## trigonal GeSe2 (space group P-3m1), 2D sheet, 4-layer
optB88-vdW results
density of states within about 0.2 eV of the Fermi level: 0.304 states/eV per atom

## cubic MgLa3 (111) surface (space group Pm-3m), 11.6 Å thick layer
PBEsol results
density of states within about 0.2 eV of the Fermi level: 1.440 states/eV per atom